crystal, case, functional, remark, In 3d5/2 CLS relative to the substrate component [eV]
amorphous InGaZnO4 surface at a coverage of 6.9 OH per nm², "surface In atom (bonded to 4 O, and to C of the adsorbate; 1.4 Å below the adsorbate-free surface's top heavy atom) beside reacted CO (turned into CHO2 (with OH from the slab, on In and Zn)), coverage = 0.86/nm2", PBEsol ΔSCF on r2SCAN+rVV10 geometries, "its lab check passed, but had no case like this; one small patch, and a learned potential made the glass; the surface is metastable, as it has a lower form; other products may be lower", 0.63